Calculated properties

[SevenNet-0 (machine-learned potential)] CuAg₅As₂S₈ (space group C2), under 1.5 GPa pressure: V/N = 21.8 Å³ per atom